We ran RPBE on InLi (Fd-3m, #227) and found that its heat of formation is -0.26 eV/atom.
When C2TiW (Pmm2, #25) is calculated with MACE-MPA-0 (machine-learned potential), the heat of formation is -0.26 eV/atom.
When LiPt (P213, #198) is calculated with DFT-PBE (remark: doubtful: it includes the strain energy of another functional's geometry), the heat of formation is -0.36 eV/atom.
When MoSiY (P4/nmm, #129) is calculated with DFT-PBE (remark: doubtful: it includes the strain energy of another functional's geometry), the heat of formation is -0.53 eV/atom.